Computed values

HSE06 predicts that Ca<sub>4</sub>PdAg (110) (P4/mcc) (10.4 Å slab) has a DOS within ~0.2 eV of E<sub>F</sub> of 0.517 states/eV per atom.
HSE06 gives the (100) surface of Ru3RhAl4 (I4/mmm) (4.2 Å film) a DOS within ~0.2 eV of E<sub>F</sub> of 0.520 states/eV per atom.
LDA gives a (110) film of CoPt2Cu (about 8 Å thick, with Ir for the outermost Co) a DOS within ~0.2 eV of E<sub>F</sub> of 1.194 states/eV per atom, a degree of spin polarisation around E<sub>F</sub> of -29.52 % and a maximum local spin moment of 1.924 μB.
r²SCAN-L gives In4Bi (C2/m) a DOS within ~0.2 eV of E<sub>F</sub> of 0.462 states/eV per atom.
optPBE-vdW predicts that SrGa<sub>5</sub> (10-10) (P6/mmm) (11.8 Å slab) (remark: doubtful) has a DOS within ~0.2 eV of E<sub>F</sub> of 0.547 states/eV per atom.
HSE06 predicts that Ag<sub>2</sub>F<sub>5</sub> (100) (C2/c) (13.5 Å slab) has a DOS within ~0.2 eV of E<sub>F</sub> of 0.344 states/eV per atom.
WC predicts that the (100) surface of VWMoGe6 (Fmm2) (7.0 Å film) has a DOS within ~0.2 eV of E<sub>F</sub> of 0.770 states/eV per atom, a degree of spin polarisation around E<sub>F</sub> of -3.10 % and a maximum local spin moment of 1.464 μB.
LDA+SOC gives TaCo<sub>2</sub>Ni (0001) (R-3m) (6.2 Å slab) a DOS within ~0.2 eV of E<sub>F</sub> of 1.144 states/eV per atom, a maximum local spin moment of 0.681 μB and a maximum on-site orbital magnetic moment (absolute value) of 0.028 μB.
r2SCAN predicts that PdCu<sub>2</sub>Sn<sub>2</sub> (11-20) (P-6m2) (4.4 Å slab) has a DOS within ~0.2 eV of E<sub>F</sub> of 0.383 states/eV per atom.
HSE06 predicts that GdPtP (11-20) (P-6m2) (8.2 Å slab) has a DOS within ~0.2 eV of E<sub>F</sub> of 0.192 states/eV per atom, a degree of spin polarisation around E<sub>F</sub> of 21.09 % and a maximum local spin moment of 7.097 μB.
r2SCAN gives V<sub>5</sub>Si (010) (Cmmm) (18.3 Å slab) a DOS within ~0.2 eV of E<sub>F</sub> of 0.970 states/eV per atom.
r²SCAN+rVV10 gives the (010) surface of FeSb2 (Pnnm) (9.6 Å film) a DOS within ~0.2 eV of E<sub>F</sub> of 0.557 states/eV per atom, a degree of spin polarisation around E<sub>F</sub> of -11.49 % and a maximum local spin moment of 2.357 μB.
r2SCAN predicts that VPd2Zn (P4/mmm) has a DOS within ~0.2 eV of E<sub>F</sub> of 0.597 states/eV per atom and a ⟨v<sub>F</sub>⟩ of 4.066 10⁵ m/s.
LDA gives La3Ni4Ga2 (C2/m) a DOS within ~0.2 eV of E<sub>F</sub> of 0.806 states/eV per atom.
TM predicts that a thin (001)-oriented layer of CrRh<sub>2</sub> (around 11 angstroms thick, outermost chromium swapped out for tungsten) has a DOS within ~0.2 eV of E<sub>F</sub> of 0.901 states/eV per atom.
vdW-DF2 predicts that Pt<sub>4</sub>PdNi<sub>5</sub> (P4/mmm) has a DOS within ~0.2 eV of E<sub>F</sub> of 1.525 states/eV per atom, a degree of spin polarisation around E<sub>F</sub> of -36.49 % and a maximum local spin moment of 0.630 μB.